Computed values

GGA-PBEsol run on anti-ThCr2Si2-type BiEr2O2, at 8 GPa finished: net magnetic moment μ = 1.15 Bohr magnetons per atom
LAK run on FeScGe (space group #189), spins ferromagnetic finished: net magnetic moment μ = 0.93 Bohr magnetons per atom
GGA-PBEsol run on Fe3Co3PtNi5 (space group Pm) finished: net magnetic moment μ = 1.36 Bohr magnetons per atom
GGA-PBEsol run on CuCo2Ru (space group #8) finished: net magnetic moment μ = 0.87 Bohr magnetons per atom
PBE+U run on MnRb5Cs3O6 (space group #9) finished: net magnetic moment μ = 0.20 Bohr magnetons per atom
GGA-PBEsol run on ZrVC2 (space group #123), on the lattice of HfZrC2 finished: net magnetic moment μ = 0.00 Bohr magnetons per atom
LDA (VWN) run on VFeAs2 (space group #31) finished: net magnetic moment μ = 0.50 Bohr magnetons per atom
GGA-PBEsol run on SnCoCu2Se4 (space group #121), -1.2% biaxial strain in the (110) plane finished: net magnetic moment μ = 0.30 Bohr magnetons per atom
PBE+U run on V9Ag2O19 (space group #12) finished: net magnetic moment μ = 0.30 Bohr magnetons per atom
PBE+U run on V2CoCsO7 (space group #13) finished: net magnetic moment μ = 0.00 Bohr magnetons per atom
GGA-PBE run on NiLa2S4 (space group #139), -3% uniaxial strain along [001], other dimensions held finished: net magnetic moment μ = 0.15 Bohr magnetons per atom
WC run on Co6ZrHfB (space group #99), -3.6% biaxial strain in the (100) plane finished: net magnetic moment μ = 0.27 Bohr magnetons per atom